Hf on Si's site near the interface of monoclinic HfO2(001) on amorphous SiO2, 4-coordinated site (all O) in amorphous SiO2, 6.3 Å away from interface 2 / TASK (remark: one site in one model; shallow levels aren't counted) / stable charge across the gap of monoclinic HfO2 0.00 e